Calculated properties

* 2H-phase MoSe<sub>2</sub> (P63/mmc) with 6.25% substitution of F for Se (dopant density 2.0×10²¹ cm⁻³), 3D bulk layered phase, charge-neutral ordered dopants, undoped r2SCAN+rVV10 cell, dopant site with only a mirror plane (m), no spin-orbit: HSE06 on r2SCAN+rVV10 geometries (remark: not checked against measurements; another form is close in energy, and other methods may prefer it; the conduction band edge is ill-defined) shift on doping of the fourth-lowest level into which the conduction band edge splits (majority spin) 0.226 eV, spectral weight of the fourth-lowest level into which the conduction band edge splits (majority spin) 22 %